rev-vdW-DF2 predicts that ZnSnO₂ (space group Cmc2₁, no. 36) has a conduction-band effective mass of 0.23 m₀. MACE-MPA-0 (machine-learned potential) predicts that Pt₂VSi₃ (space group Pmc2₁, no. 26) (+1% biaxial strain in the (001) plane) has a volume per atom of 14.6 A^3/atom.